First-principles data

* cubic Ba2Br3Cl in Pn-3m: r2SCAN+rVV10 volume 36.3 A^3/atom